Simulation summary

The reaction SiH4(g) → SiH3* + H* (dissociative adsorption) at two bonded surface atoms (bare Ge and bare Ge) on hydrogen-passivated silicon (110) surface outside the reaction site (periodic surface cell, 1.25 nm²) was studied in r²SCAN+rVV10, where its length of the newly formed Si-Ge bond in the product equals 2.39 Å and its length of the newly formed H-Ge bond in the product equals 1.54 Å.